Simulation summary

Compound & Symmetry & Theory & Remark & Heat of formation [eV/atom] \\
\hline
NaCuO & I4/mmm & MACE-MPA-0+D3(BJ) (machine-learned potential) & - & -1.08 \\
iron palladium & #221 & r2SCAN & not the ground state & -0.02 \\
VPF & Cmmm & r²SCAN+D3(BJ) & not the ground state; doubtful: it includes the strain energy of another functional's geometry & -1.41 \\
GeBi$_2$Se$_2$Te$_2$ & #160 & PBEsol & - & -0.05 \\
Co2Pt2GeSi3 & Pm & PBE & - & -0.52 \\
Re$_2$Ag & #65 & vdW-DF & doubtful: it includes the strain energy of another functional's geometry & 0.71 \\
SrPbTi2O6 & I-42m & PBE & doubtful: it includes the strain energy of another functional's geometry & -2.71 \\
ordered Sn$_{1.5}$Ge$_{0.5}$C & #156 & LDA & - & 0.81 \\